Hf3GeO8 in I-42m / r2SCAN / computed bandgap energy 5.22 eV
KAg2As2 in I4/mmm, #139 / r2SCAN / computed bandgap energy 0.00 eV